Calculated properties

crystal; symmetry; case; method; remark; result
TiW2Al5; P4/mmm; +1% uniaxial deformation along [110]; HSE12s; -; density of states within about 0.2 eV of the Fermi level 0.357 states/eV per atom
Y2Hf2Rh3; R-3m; -; BEEF-vdW; -; density of states within about 0.2 eV of the Fermi level 0.650 states/eV per atom
CoIn2Si2; C2/m; keeping the CoAl2Si2 lattice; GGA-PBEsol; -; density of states within about 0.2 eV of the Fermi level 0.340 states/eV per atom
CoCuBi3; P63mc; keeping the CoCuSn3 lattice; GGA-PBEsol; -; density of states within about 0.2 eV of the Fermi level 0.575 states/eV per atom
CuGePSe; R3m; -; GGA-PBEsol; -; "density of states within about 0.2 eV of the Fermi level 0.182 states/eV per atom; mean Fermi velocity 4.126 10⁵ m/s"
WV3P4; Pm; -; GGA-PBEsol; -; density of states within about 0.2 eV of the Fermi level 0.496 states/eV per atom
La4Te3; R-3m; -; TASK; -; density of states within about 0.2 eV of the Fermi level 0.764 states/eV per atom
FeNi4; I4/m; -; DFT-LDA; -; "density of states within about 0.2 eV of the Fermi level 1.245 states/eV per atom; spin polarisation near the Fermi level -69.98 %; shear modulus (Hill average) 113.1 GPa; Young's modulus (Hill average) 294.8 GPa; largest spin moment on one atom 2.558 μB; magnetocrystalline anisotropy (positive for an easy axis) 0.010 meV/atom"
CaRh2O6; P-31m; keeping the SrRh2O6 lattice; GGA-PBEsol; -; "density of states within about 0.2 eV of the Fermi level 0.821 states/eV per atom; spin polarisation near the Fermi level 38.64 %; largest spin moment on one atom 0.465 μB"
Nb8Ga; I4/mmm; -; rMS-RPBEl; -; density of states within about 0.2 eV of the Fermi level 1.005 states/eV per atom
In2N; P63mc; -; OFR2; -; density of states within about 0.2 eV of the Fermi level 0.248 states/eV per atom
CeNi2P2; I4/mmm; biaxial ε_∥ = +1.6%, (100) plane; DFT-LDA; doubtful: the average over energy may be far from the value at the Fermi level itself, and can even change the other way; density of states within about 0.2 eV of the Fermi level 1.289 states/eV per atom
VPd3; P63/mmc; -; DFT-LDA; -; "density of states within about 0.2 eV of the Fermi level 1.073 states/eV per atom; largest spin moment on one atom 0.003 μB; spin polarisation near the Fermi level 25.10 %"
TaCo2; Fd-3m; -4.5% uniaxial deformation along [111]; GGA-PBEsol; -; "density of states within about 0.2 eV of the Fermi level 1.405 states/eV per atom; spin polarisation near the Fermi level -19.82 %; largest spin moment on one atom 0.494 μB; energy relative to the unstrained cell 34.21 meV/atom; uniaxial stress, positive in tension -20.16 GPa"
BaMgCu; P4/nmm; -; HSE; -; density of states within about 0.2 eV of the Fermi level 0.615 states/eV per atom
TiMnSe8; P422; -; mTASK; -; density of states within about 0.2 eV of the Fermi level 0.158 states/eV per atom
A15 Nb3Al; Pm-3n; -1% uniaxial strain along [001]; r2SCAN+SOC; -; "density of states within about 0.2 eV of the Fermi level 1.406 states/eV per atom; energy relative to the unstrained cell -0.145 meV/atom; uniaxial stress, positive in tension -0.805 GPa"
Ti2V3Mo; R-3m; -; r²SCAN; -; "density of states within about 0.2 eV of the Fermi level 1.489 states/eV per atom; shear modulus (Hill average) 45.21 GPa; Young's modulus (Hill average) 124.6 GPa; elastic constant C11 224.0 GPa; elastic constant C12 140.3 GPa; elastic constant C13 133.2 GPa"
TiTa2VC3; R3m; -; revTPSS; -; density of states within about 0.2 eV of the Fermi level 0.625 states/eV per atom
MoRu3Ni2; Amm2; +2% uniaxial deformation along [100]; OFR2; -; density of states within about 0.2 eV of the Fermi level 1.071 states/eV per atom
LuAlSi2; P-3m1; -; rev-vdW-DF2; -; density of states within about 0.2 eV of the Fermi level 0.266 states/eV per atom
CaLa2Zn6; P6/mmm; +1.5% [0001] uniaxial strain, lateral dimensions fixed; r²SCAN; -; "density of states within about 0.2 eV of the Fermi level 0.731 states/eV per atom; energy relative to the unstrained cell 0.825 meV/atom; uniaxial stress, positive in tension 0.913 GPa"
Zr3PO; R-3; -; AM05; -; density of states within about 0.2 eV of the Fermi level 0.427 states/eV per atom
CaMg2Ir; Cmcm; under biaxial strain of +1% in the (001) plane, other dimensions fixed; SCAN+rVV10; -; density of states within about 0.2 eV of the Fermi level 0.398 states/eV per atom